Computed values

r2SCAN+rVV10//rev-vdW-DF2 gives the elementary step BH3(ad) → BH2(ad) + H(ad) on acac-modified Mo(110) (ligand density 2.3 nm⁻²) (1.75 nm² cell, acac: acetylacetonate) (remark: the same calculation in rev-vdW-DF2 missed its lab check on clean surfaces' barriers; the layer has a lower arrangement that the search missed; the barrier may be too high, as the path starts above the reactants' lowest state; any barrier to entering the layer is left out) an energy of the transition state relative to the gas-phase reactant of -2.86 eV.
r2SCAN + Landauer transport predicts that interstitial B at the Σ5 (310)[001] symmetric tilt grain boundary in θ-CuAl2 (solute concentration per unit boundary area: 2.2 nm⁻²) (remark: this method missed its lab check on pure metals' clean boundaries; may include another fault beside the boundary; may not be converged) has a specific resistance added to the clean boundary's of 0.192 fΩ m², a specific resistance of 0.694 fΩ m², a mean electron reflection probability of 39.1 % and a Landauer conductance per area of 0.5630 ×10¹⁵ S/m².
r²SCAN predicts that a metal with a share of the trapped electrons at interstitial H (charge -1; with two electrons trapped on metals) in amorphous gallium zinc oxide with an atomic Ga:Zn ratio of 1:2 (remark: such values missed their lab check; a learned potential made the glass; some sites may ionize in a larger cell; most sites include a lasting rearrangement of the glass; most sites are probably less stable than at charge +1) has a size of the quadrupole coupling C_Q of ⁶⁷Zn (mean over 38 sites where that is Zn) of 25.8 MHz, a size of the quadrupole coupling C_Q of ⁶⁷Zn (lowest of 38 sites where that is Zn) of 13.3 MHz, a size of the quadrupole coupling C_Q of ⁶⁷Zn (highest of 38 sites where that is Zn) of 47.6 MHz, a scatter (1σ) of the size of the quadrupole coupling C_Q of ⁶⁷Zn (over 38 sites where that is Zn) of 9.0 MHz, a size of the quadrupole coupling C_Q of ⁶⁷Zn (mean over the 7 sites where it's bonded to 2 O) of 41.5 MHz and a size of the quadrupole coupling C_Q of ⁶⁷Zn (mean over the 30 sites where it's bonded to 3 O) of 22.5 MHz.
ωB97M-V/SMD//B3LYP-D4 gives Si–Si scission by aqueous HF/H3O⁺ in SiHF2-SiH3 (Si cluster model) (1 M pre-complexed etchant, +3 explicit H2O, associative route) (remark: this method missed its lab check) a Gibbs energy barrier at 25 °C (largest rise from the reactants or any minimum reached first) of 110.2 kJ/mol and a log10 of the Eyring rate per bond in s⁻¹ (25 °C, 1 mol/L of preassociated etchant) of -6.5.